| formula | symmetry | case | theory | result |
|---|---|---|---|---|
| monoclinic nickel titanium sulfide NiTi2S4 | C2/m, #12 | - | PBE | mean atomic volume 16.1 Å3/atom |
| trigonal lithium nickel nitride Li5NiN2 | P-3m1, #164 | - | PBE | density 2.30 g/cm3; decomposition energy (negative if stable) 12 meV/atom; cohesive energy per atom 3.27 eV/atom; DOS(EF) 0.29 per eV per atom |
| Cs2PtPo2 | Cmc21 | no spin | r2SCAN+rVV10 | E_f -0.76 eV/atom |
| NaCuSe | P4/nmm | - | PBE | total magnetic moment per atom 0.00 μB/atom |